Computed values

Crystal & Space group & Method & Result \\
\hline
La₂NiSi & Amm2, no. 38 & anisotropic Eliashberg theory in r2SCAN & anisotropic Eliashberg Tc (r2SCAN) 9.1 K \\
Ni₃Cu₄ & I4/mmm, no. 139 & G0W0 from r2SCAN & hot-electron lifetime at 2 eV (G0W0) 5.9 fs; G0W0 electron inelastic scattering length at 2 eV 7.0 nm; G0W0 electron inelastic scattering length at 5 eV 2.1 nm; τh at 2 eV (G₀W₀) 2.9 fs; G0W0 hole inelastic mean free path at 2 eV 0.4 nm \\
AcAlO₃ & Pm3̄m, no. 221 & DFT-HSE06 & magnetic moment per atom 0.00 μB per atom \\
ZnAl₂Se₂S₂ & C2, no. 5 & r2SCAN+rVV10 & enthalpy of formation -1.08 eV/atom \\